Computed values

| crystal | space group | functional | number of 4d electrons per zirconium atom in filled states | centroid of the occupied Zr 4d PDOS (E$_F$ = 0) [eV] | number of 5d electrons per tantalum atom in filled states | centroid of the occupied Ta 5d PDOS (E$_F$ = 0) [eV] | number of 4d electrons per rhodium atom in filled states | centroid of the occupied Rh 4d PDOS (E$_F$ = 0) [eV] |
|---|---|---|---|---|---|---|---|---|
| Zr$_2$Ta$_3$Rh | P6$_3$/mmc | r2SCAN | 2.9 | -1.56 | 4.0 | -1.93 | 8.2 | -3.40 |